- Nb2WMo2S10 (Cm), sheet, 2 layers: OFR2 mean density of states in a window of roughly ±0.2 eV centred on E_F 0.357 states/eV per atom